crystal & space group & expt. & functional & remark & formation energy per atom [eV per atom] \\
\hline
LaAgZnAl2 & I-4m2 & - & PET-MAD-S 1.6 (machine-learned potential) & - & -0.4 \\
BeCu2GeTe2Se2 & C2 & - & r2SCAN+D3(BJ) & - & -0.3 \\
Li2HfBr2I4 & C2/m & - & PBEsol & - & -1.3 \\
BaMnSi & P4/nmm & - & LDA & doubtful: it includes the strain energy of another functional's geometry & -0.1 \\
BaSr5Mg2Ag4 & I4/mmm & - & PET-MAD-S 1.6 (machine-learned potential) & - & -0.2 \\
Mg2Cd2Se3S & P1 & - & r2SCAN & - & -1.1 \\
Sr2ZnCd3Sn2Si2 & C2 & - & LDA & doubtful: it includes the strain energy of another functional's geometry & -0.3 \\
CsKNa2S2 & P4mm & - & PBEsol+D3 & doubtful: it includes the strain energy of another functional's geometry & -1.3 \\
Rb4TeHI & I4mm & - & r2SCAN & - & -1.1 \\
AgZn2GaS4 & I-42m & - & LDA & - & -0.7 \\
SrSnTe2 & Cm & - & vdW-DF & - & -1.2 \\
Hf2PdSi2 & Immm & - & PET-OMat-S (machine-learned potential) & - & -0.9 \\
WRu & P-1 & - & HSE06 & doubtful: it includes the strain energy of another functional's geometry & 0.1 \\
monoclinic HfO2 & P21/c & formation enthalpy -3.8457 eV/atom (monoclinic, 298 K) & WC & - & -3.7 \\
CuAlI4 & I-4 & - & r2SCAN+D3(BJ) & - & -0.8 \\
Ni2PtMn & P4/mmm & - & PBEsol & - & -0.2 \\
BaCd2 & Fd-3m & - & LAK & - & -0.3 \\
LaCuSi2 & R-3m & - & r2SCAN+rVV10 & doubtful: it includes the strain energy of another functional's geometry & -0.5 \\
Au2PdSn & R3m & - & PBEsol & - & -0.1 \\
HfTiMoPt & P4mm & - & PBEsol & - & -0.6 \\
Sc2Pt3Al & R-3m & - & rMS-RPBEl & - & -1.2 \\
SrLuAgSe3 & C2/m & - & r2SCAN+SOC & doubtful: it includes the strain energy of another functional's geometry & -1.7 \\
ZrTaSi2O7 & C2 & - & HSE06 & doubtful: it includes the strain energy of another functional's geometry & -2.7 \\
TaPd6Zn & P4/mmm & - & MS-B86bl & - & -0.5 \\
RbNaCdO2 & C2/m & - & PBEsol & - & -1.2 \\
SrPdTe & P-6m2 & - & PET-MAD-S 1.6 (machine-learned potential) & - & -1.3 \\
Lu2Pd2Ge & Immm & - & r2SCAN & - & -0.9 \\
CaCuSn & P4/nmm & - & r2SCAN & - & -0.5 \\
KRb2TeF & P4/mmm & - & PBEsol+D3(BJ) & - & -1.8 \\
NaRa2O6Cl & Fm-3m & - & TM & - & -1.3 \\
HfTi3Ge2C6 & P3m1 & - & HSE06 & doubtful: it includes the strain energy of another functional's geometry & 0.0 \\
Zr3MoC2N2 & P-6m2 & - & LDA & - & -1.3 \\